In<sub>3</sub>CuLa<sub>3</sub>Ge<sub>2</sub> [No. 189] / r2SCAN meta-GGA / ρλ along the worst axis 28.1 ×10⁻¹⁶ Ω m²
ScSrSb [No. 129] / r2SCAN+rVV10 / ρλ along the worst axis 74.7 ×10⁻¹⁶ Ω m² / spin polarization P of the electric current 38 %
Ga<sub>2</sub>PdY<sub>2</sub> [No. 127] / r2SCAN meta-GGA / ρλ along the worst axis 30.0 ×10⁻¹⁶ Ω m²
Ba2PtIrN2 [Pmmm] / r2SCAN meta-GGA / ρλ along the worst axis 110 ×10⁻¹⁶ Ω m²
Ca3Ni2Cu2As4 [P-3m1] / r2SCAN meta-GGA / ρλ along the worst axis 885 ×10⁻¹⁶ Ω m²
BiLa<sub>6</sub>As<sub>3</sub>Te<sub>2</sub> [No. 12] / r2SCAN+rVV10 / ρλ along the worst axis 31.4 ×10⁻¹⁶ Ω m²
InPt<sub>6</sub>La<sub>2</sub>B [No. 166] / r2SCAN meta-GGA / ρλ along the worst axis 58.2 ×10⁻¹⁶ Ω m²
PaIn<sub>2</sub>MnO<sub>6</sub> [No. 146] / r2SCAN+U / ρλ along the worst axis 98.6 ×10⁻¹⁶ Ω m² / spin polarization P of the electric current -20 %
AuPd<sub>3</sub>Ba<sub>2</sub>Sb<sub>4</sub> [No. 115] / r2SCAN+rVV10 / ρλ along the worst axis 32.8 ×10⁻¹⁶ Ω m²
TaY<sub>2</sub>B<sub>6</sub> [No. 191] / r2SCAN meta-GGA / ρλ along the worst axis 16.5 ×10⁻¹⁶ Ω m²
AuPt<sub>9</sub>Hf<sub>2</sub> [No. 123] / r2SCAN meta-GGA / ρλ along the worst axis 18.3 ×10⁻¹⁶ Ω m²
Ga<sub>2</sub>InMg<sub>8</sub> [No. 12] / r2SCAN meta-GGA / ρλ along the worst axis 15.8 ×10⁻¹⁶ Ω m²